crystal & symmetry & system & method & remark & E$_{form}$ [eV] \\
\hline
Rb$_{3}$LaCl$_{6}$ & R-3, #148 & neutral Rb-site vacancy (site 1 of 2), 30-atom supercell, referenced to the pure elements & r2SCAN meta-GGA & doubtful: it includes the strain energy of another functional's geometry & 5.7 \\
Sn$_{4}$AsTe$_{2}$S & P2/m, #10 & neutral S antisite on the Te site (site 1 of 2), 32-atom supercell, referenced to the pure elements & HSE06 hybrid DFT & doubtful: it includes the strain energy of another functional's geometry & 0.0 \\
SrIn5 & F-43m & neutral Sr vacancy, 24-atom cell, In-rich & GGA-PBEsol & - & 1.1 \\
Zr$_{3}$Co$_{8}$Ni & Cm, #8 & neutral Co-site vacancy (site 2 of 4), 36-atom supercell, referenced to the pure elements & BEEF-vdW & doubtful: it includes the strain energy of another functional's geometry & 1.8 \\
ZrNbTi$_{6}$Si$_{8}$ & P2/m, #10 & neutral Ti-site vacancy (site 4 of 4), 32-atom supercell, referenced to the pure elements & TM & doubtful: it includes the strain energy of another functional's geometry & 2.3 \\
Ru3PtNi3Ge4 & P3m1 & neutral O interstitial, 33-atom cell, from the pure elements & rev-vdW-DF2 & doubtful: it includes the strain energy of another functional's geometry & -2.1 \\
CuGaSnSe$_{4}$ & I-4, #82 & neutral Ga antisite on the Sn site, 35-atom supercell, referenced to the pure elements & vdW-DF3-opt1 & doubtful: it includes the strain energy of another functional's geometry & -0.2 \\
Ga$_{3}$Al$_{3}$P$_{5}$Sb & Cm, #8 & neutral Al self-interstitial, 36-atom supercell, referenced to the pure elements & MS0 & doubtful: it includes the strain energy of another functional's geometry & 3.5 \\
CaMg$_{2}$La & Fm-3m, #225 & neutral Mg-site vacancy, 32-atom supercell, referenced to the pure elements & r2SCAN meta-GGA & - & 1.1 \\
Ca2AgIn8 & P4/mmm & neutral In vacancy (site 1 of 3), 33-atom cell, from the pure elements & r2SCAN meta-GGA & - & 0.6 \\
SnSi6Ge7 & Cm & neutral Ge vacancy (site 4 of 7), 42-atom cell, from the pure elements & DFT-LDA & doubtful: it includes the strain energy of another functional's geometry & 2.1 \\
InGa5N5As & Cm & neutral Cu interstitial, 36-atom cell, from the pure elements & r2SCAN meta-GGA & - & 2.6 \\